DFT results

When matlockite-type BiOCl is calculated with RPBE (remark: it relaxed far from the starting structure; without LO-TO splitting), the highest optical phonon frequency at Γ is 477 cm^-1.